DFT results

1. solid Ag(C10H22O5)(hfac) (C10H22O5 has SMILES COCCOCCOCCOCCOC), molecular crystal, SG P21/c, 4 f.u./primitive cell: rev-vdW-DF2 mean Ag-O bond length 2.494 Å, shortest intermolecular O-H contact 2.42 Å, shortest intermolecular H-H contact 2.17 Å, shortest intermolecular F-H contact 2.51 Å, shortest intermolecular Ag-C contact 3.76 Å